According to DFT-PBEsol, monoclinic ordered NbAs1.5P0.5 (Cm) has a G_VRH of 100.3 GPa, a Hill-averaged Young's modulus of 245.0 GPa, a highest Gamma-point phonon wavenumber of the calculated cell of 364.8 cm^-1, a mixing energy relative to NbAs2 and NbP2 in the C2/m structure of 7.173 meV atom⁻¹, a VRH Poisson's ratio of 0.222 and a longitudinal wave velocity of the polycrystalline aggregate of 6.269 km s⁻¹.
According to DFT-PBEsol, trigonal ScCuS2 (P3m1) has a G_VRH of 40.61 GPa, a Hill-averaged Young's modulus of 106.9 GPa, an elastic stiffness c11 of 163.0 GPa, an elastic stiffness c12 of 65.26 GPa and an elastic stiffness c13 of 62.38 GPa.
According to DFT-r2SCAN, delafossite copper(I) aluminate (R-3m) has a G_VRH of 89.56 GPa, a Hill-averaged Young's modulus of 232.2 GPa, an elastic stiffness c11 of 323.8 GPa, an elastic stiffness c12 of 81.43 GPa and an elastic stiffness c13 of 90.57 GPa.
At the PET-OMAD-S (machine-learned potential) level, KH (Fm-3m) shows a G_VRH of 10.78 GPa, a Hill-averaged Young's modulus of 25.77 GPa, an elastic stiffness c11 of 30.99 GPa, an elastic stiffness c12 of 5.65 GPa, an elastic stiffness c44 of 9.67 GPa and a highest Gamma-point phonon wavenumber of the calculated cell of 756.5 cm^-1.
At the PET-OMAD-S (machine-learned potential) level, tetragonal ordered Zn0.5Cd0.5S (P-4m2) shows a G_VRH of 24.38 GPa, a Hill-averaged Young's modulus of 65.27 GPa, a highest Gamma-point phonon wavenumber of the calculated cell of 303.7 cm^-1, a mixing energy relative to ZnS and CdS in the F-43m structure of 15.04 meV atom⁻¹, a VRH Poisson's ratio of 0.338 and a longitudinal wave velocity of the polycrystalline aggregate of 4.659 km s⁻¹.
At the MACE-MPA-0 (machine-learned potential) level, cubic AgNi2Sn (Fm-3m) shows a G_VRH of 31.29 GPa, a Hill-averaged Young's modulus of 86.98 GPa, an elastic stiffness c11 of 142.2 GPa, an elastic stiffness c12 of 126.2 GPa, an elastic stiffness c44 of 70.41 GPa and a VRH Poisson's ratio of 0.390.
At the DFT-PBEsol level, K2SrC2O6 (R-3m) shows a G_VRH of 20.15 GPa, a Hill-averaged Young's modulus of 52.84 GPa, an elastic stiffness c11 of 99.86 GPa, an elastic stiffness c12 of 36.15 GPa and an elastic stiffness c13 of 29.20 GPa.
At the PET-OMAD-S (machine-learned potential) level, cubic ordered Al0.75Ga0.25Sb (P-43m) shows a G_VRH of 28.60 GPa, a Hill-averaged Young's modulus of 71.37 GPa, a highest Gamma-point phonon wavenumber of the calculated cell of 327.7 cm^-1, a mixing energy relative to GaSb and AlSb in the F-43m structure of 2.940 meV atom⁻¹, a VRH Poisson's ratio of 0.248 and a calculated Vickers hardness (empirical relation) of 4.319 GPa.